## C9H8ClNO3 [P-1], under 6 GPa
r²SCAN+D3(BJ) results
remark: doubtful: the cell isn't fully relaxed
mh* (harmonic average over directions): 3.647 m₀

## Ti4IrRh3As4 [P-43m]
DFT (LDA) results
mh* (harmonic average over directions): 0.568 m₀